reaction Cu(iPr-amd)* + H* → Cu* + HiPr-amd* on Al-terminated θ-CuAl2(001), HiPr-amd: N,N'-diisopropylacetamidine, iPr-amd: N,N'-diisopropylacetamidinate; rev-vdW-DF2 (remark: the saddle is only one stage's, and another may be higher; DFT didn't follow the whole path); Cu-N distance in the transition state (breaking bond): 2.03 Å; N-H distance in the transition state (forming bond): 1.39 Å; magnitude of the transition state's imaginary frequency (rigid slab): 1376 cm-1; net Bader charge on the adsorbate in the transition state: -1.36 e; zero-point correction to the forward barrier: -0.04 eV